Computed values

a-In2O3, O atom (bonded to 3 In; 2.93 Å from the defect) at interstitial H (charge +1; as a hydroxyl; nearest metals In at 2.6 Å, In at 2.6 Å, In at 2.9 Å, In at 3.0 Å and In at 3.2 Å); HSE06 on r²SCAN geometries (remark: such values missed their lab check; a learned potential made the glass); oxygen-17 quadrupolar coupling C_Q: 5.24 MHz
amorphous phase of In-Ga-Zn-O with 5:1:3 cation stoichiometry, O atom (bonded to 2 In and 1 Zn; to 1 In and 2 Zn without the defect; 3.42 Å from the defect) at interstitial H (charge -1; as a hydroxyl; nearest metals Zn at 2.6 Å, In at 2.6 Å, Zn at 3.0 Å, In at 3.0 Å and In at 3.2 Å); HSE06 on r²SCAN geometries (remark: such values missed their lab check; a learned potential made the glass; it may ionize in a larger cell; metals trap two of the electrons, and in HSE06 such forms are almost never as stable as charge +1; includes a lasting rearrangement of the glass); oxygen-17 quadrupolar coupling C_Q: 4.39 MHz
AlMe3 adsorbed on GaAs(110), with one OH on each top Ga and one H on each top As, coverage 0.74 per nm², intact; ωB97M-V//r²SCAN+rVV10 (remark: not checked against measurements; counts from the monomer, though the vapour can be largely dimers; the surface is metastable, as it has a lower form; at best metastable, as a reacted form is lower in r2SCAN+rVV10); energy of adsorption, negative when adsorption is favorable: -1.56 eV
the gas-phase ion-pair formation e⁻ + AlMeI2 → AlI2⁻ + CH3⁺ + e⁻; ωB97M-V//ωB97X-D3(BJ) (remark: not checked against measurements); 0 K thermochemical threshold energy: 10.46 eV
clean Si(001)-2×1, reaction SiH3CH3(g) → SiH2CH3* + H* (dissociative adsorption; SiH2CH3 goes to the P atom and H to the Si atom) at the two atoms of one dimer (bare Si and bare P), 2.36 nm² cell; r²SCAN+rVV10; d(Si–P) at the TS (bond formed): 2.78 Å; d(H–Si) at the TS (bond formed): 1.59 Å; TS bond length of the Si–H bond that is cleaved: 1.75 Å; lower bound on the imaginary frequency of the transition state: 151 cm⁻¹
CoH(PF2)(PF3)2(a) → Co(PF2)(PF3)2(a) + H(a) on CoAl(110)-Al/Co; harmonic transition-state theory on r²SCAN+rVV10//rev-vdW-DF2 (remark: the same calculation in rev-vdW-DF2 missed its lab check on barriers; the program warned about an electronic state; the slab's lower magnetic state isn't used); log10 of the forward rate constant in s⁻¹ at 200 °C: 12.0; log10 of the forward rate constant in s⁻¹ at 300 °C: 12.2; log10 of the forward rate constant in s⁻¹ at 400 °C: 12.4; lg(k_rev/s⁻¹) at 300 °C, site-normalised, unit coverages: 10.1
aqueous conversion of [WO2Cl(OH)2(H2O)]⁻ (distorted octahedral, singlet) to [WO2Cl(OH)2]⁻ (square pyramidal, singlet), balanced by liquid water; r²SCAN-D4/SMD//B3LYP-D4 with no outer waters (remark: not checked against measurements); ΔG⦵ at 25 °C: 2.7 kJ/mol
CH2CHCHCCH2 adsorbed on Mo(111); optB88-vdW//rev-vdW-DF2 (remark: the same calculation in rev-vdW-DF2 missed its lab check on binding energies); ΔG_ads (harmonic approximation, 200 °C, 10 Pa): -2.12 eV; ΔG_ads (harmonic approximation, 300 °C, 10 Pa): -1.82 eV; ΔG_ads (harmonic approximation, 400 °C, 10 Pa): -1.52 eV
tetragonal BaCu6As2 in P4/mmm, r2SCAN structure; r²SCAN; average Fermi velocity: 6.91 ×10⁵ m/s
low-density amorphous structure of InGaZnO4 at 5.24 grams per cubic centimetre, O atom (bonded to 2 In and 2 Ga at 1.91 to 2.42 Å), defect-free, quenched sample 5; r²SCAN with semicore states (remark: such values missed their lab check; a learned potential made the glass); oxygen-17 quadrupolar coupling C_Q: 3.49 MHz
gaseous MoCl2(CO)⁻, anion of: carbonyldichloromolybdenum; ωB97M-V//ωB97X-D3(BJ); ground-state spin multiplicity (2S + 1): 4
SiO2 on polar-face GaN, interstitial H (charge -1; 4.6 Å into the GaN from the interface at the N face (000-1) of GaN; nearest its centre are H at 0.0 Å, Ga at 1.8 Å and Ga at 1.8 Å) in a stack; PBEsol on HSE06 geometries (remark: atoms' shifts narrowly missed their lab check; one small model of the interface); defect-induced N 1s core-level binding energy shift (initial-state approximation, single atom at 2.4 Å from the defect centre, highest-valued of 3 groups there): -0.46 eV; change in initial-state Ga 2p binding energy caused by the defect at one atom 2.6 Å from its centre: -0.34 eV; defect-induced initial-state Ga 2p binding-energy shift averaged over 2 atoms 2.7 Å from the defect center: -0.34 eV; change in initial-state Ga 2p binding energy caused by the defect at one atom 3.7 Å from its centre: -0.40 eV; defect-induced initial-state Ga 2p binding-energy shift averaged over 3 atoms 3.8 Å from the defect center: -0.42 eV
β-Si3N4(0001) with 6.0 NH2 and 6.0 NH per nm², reaction N-Hf(NEtMe)3* + NH3 → N-Hf(NH2)(NEtMe)2* + HNEtMe (co-reactant's ligand exchange; following N-H* + Hf(NEtMe)4 → N-Hf(NEtMe)3* + HNEtMe; the grafted Hf is bonded to one NH and one NH2 of the surface), 1.50 nm² cell; HSE06-D3(BJ)//r²SCAN+rVV10 (remark: not checked against measurements); reactant adsorption energy (negative if bound): -0.71 eV; energy of the separated products relative to the separated reactants: 0.03 eV; best-site reaction energy including product desorption, from separated reactants to separated products (best of the sites found): -0.13 eV; reaction energy to the adsorbed product state, referenced to the separated reactants, before desorption: 0.00 eV; product desorption energy: 0.03 eV
interstitial B at the (103)[010] symmetric tilt grain boundary in C11b WSi2, most stable site, one solute atom per 1.00 nm²; r²SCAN; shortest B-Si distance from the solute: 1.92 Å; shortest B-W distance from the solute: 2.19 Å; B solute charge from Bader analysis: -2.41 e; Voronoi volume V_V of solute B: 8.9 Å3
4H-SiC, C vacancy neighboring N at the C position, 4H polytype, charge +1, on the C site with 4 Si at 1.89 Å and the C site with 4 Si at 1.88 to 1.90 Å; r²SCAN (remark: such values missed their lab check; the frozen core may make Si's shifts 10 to 20% too large); Si 2p BE shift vs. defect-free bulk in the initial-state approximation (single atom 3.3 Å from the defect centre, higher-valued of 2 environments at this distance): 0.91 eV
monoclinic HfO2, N in an interstitial position neighboring N in an interstitial position, charge +1, spin 1/2, about C1 symmetry, nucleus: Hf with 7 O at 2.05 to 2.36 Å and 1 N at 2.31 Å, 3.35 Å from the atom with the most spin; r²SCAN on HSE06 geometries (remark: this charge is never the stable one; the isotropic part lacks core polarization); Hf-177 isotropic HFCC: 10.6 MHz; axial hyperfine constant b of hafnium-177 with A∥ = a + 2b: 1.04 MHz
Σ9 (114)[1-10] symmetric tilt grain boundary in rock-salt TiC; PBEsol (remark: not checked against measurements); work of separation: 3.79 J/m²
monoclinic ZrO2, Re at the Zr position, net spin 2 μB at charge -1 and 1 μB at charge -2, in a metastable form at charge -1; HSE06 (remark: one charge is never the lowest (negative U); the spin is unsure; the host also self-traps holes; such energies were too low in their lab check); vertical optical emission energy, defect to valence band, charge -2 before capture: 3.81 eV
Cl dopant at the O site of amorphous In-Zn-O with cation ratio In:Zn = 1:3, at an O site originally bonded to Zn at 1.98 Å, Zn at 2.03 Å, Zn at 2.04 Å, In at 2.06 Å, Fermi level at the conduction band minimum, against ½Cl2 and ½O2; DD-PBE0 (remark: a learned potential made the glass; not checked against measurements; one site in one model; the ion has left its site, so it's more like an interstitial near a neutral vacancy); charged-state formation energy (q = -1): 2.75 eV
Y3Ag3Ga8 in Immm, r2SCAN structure, axes a < b < c; LAK; average Fermi velocity: 5.96 ×10⁵ m/s
one K atom on free-standing monolayer 1H-MoS2 with O in place of one S of the upper face, at the transition state for passing through; r²SCAN+rVV10; d_min(K–S): 2.60 Å; structural deformation energy of the sheet: 7.74 eV
Ge(100)-(2×1), with one H on each dimer atom, band of the rock of CH3 bonded to C (mixed with the rock of CH3 bonded to N; the highest in wavenumber of 4 such; 3 modes per cell) at the reacting site after the step Ge-H* + Hf(NEtMe)4 → Ge-Hf(NEtMe)3* + HNEtMe, 1.3 nm² cell; r²SCAN+rVV10 (remark: the product may have lower forms); lower end of the band's harmonic frequency range: 1073 cm⁻¹; harmonic vibrational frequency of the band's highest mode: 1089 cm⁻¹
(Sr, Zr)-codoped w-AlN with Sr on 25% and Zr on 25% of cation sites, stress-free, one quasi-random Al24Sr12Zr12N48 cell; LDA (remark: the same calculation in r2SCAN+rVV10 missed its lab check); ordinary component of the high-frequency dielectric tensor, E ⊥ c: 6.26; ε_zz^∞ (z ∥ c): 6.36
Pca2₁ HfO2 with 6.25% Er on cation sites, compensated by vacancies on 1.56% of O sites, stress-free, one quasi-random Hf30Er2O63 cell, lowest unconstrained path found for polarization reversal in 32 formula units; HSE06 on r²SCAN+rVV10 geometries (remark: not checked against measurements); ferroelectric switching barrier: 61.4 meV per formula unit